DFT results

Within r2SCAN, SrO2 [Pa-3] is found to have a density of 4.17 g cm⁻³ and a cohesion energy of 4.48 eV/atom. Experimentally, SrO2 (I4/mmm) has a density of 4.78 g/cm³.
a (210)-oriented SrCaN surface [F-43m] was studied in r2SCAN+rVV10, where its surface energy γ equals 0.7 J/m^2.
The point defect V_O^{0} in Ba2AuO3 [Cmcm] was studied in r2SCAN+rVV10, where its ΔM_tot per vacancy equals 0.00 Bohr magnetons.
Within r2SCAN, VWO5 [Pnma] is found to have a density of 5.61 g cm⁻³, an energy above the lowest-energy combination of other phases of 83 meV/atom and a cohesion energy of 6.20 eV/atom.
InGa3Se5 [P1] was studied in HSE06, where its computed smallest direct gap equals 2.71 eV and its computed band-gap energy (incl. SOC) equals 2.59 eV.
Within r2SCAN, a (111)-oriented Cu4Pd12S7 surface [I-43m] is found to have a r2SCAN molecular adsorption energy of H2 of -0.55 eV.
Within r2SCAN, Ba2Ru2Cu4As5 [I4/mmm] is found to have a shear elastic modulus of 32 GPa and a Young's modulus of 84 GPa.
La3CuO [Cmcm] was studied in r2SCAN (remark: the magnetic order is undecided), where its largest atom-resolved magnetic moment equals 0.06 Bohr magnetons, its μ_0M_s equals 0.06 T and its Fermi-level spin polarization magnitude equals 3 %.
A (110) slab of Ge(SeO3)(TeO3) [P213] was studied in r2SCAN+rVV10, where its surface energy γ equals 1.0 J/m^2.
scandium(III) selenide (Sc2Se3) [R-3m] was studied in r2SCAN+D4, where its computed E_gap equals 1.6 eV. Experiment gives Sc2Se3 (Fddd) a band gap of 2.13 eV.
Within HSE06, In3AlS6 [I41/amd] is found to have a mean atomic volume of 23 Å^3/atom.
Within r2SCAN, hexagonal lanthanum oxysulfide [P-3m1] is found to have a density of 5.72 g cm⁻³, an energy above the lowest-energy combination of other phases of -121 meV/atom and a cohesion energy of 6.75 eV/atom. In the lab, it shows a density of 5.87 g/cm³ (293 K).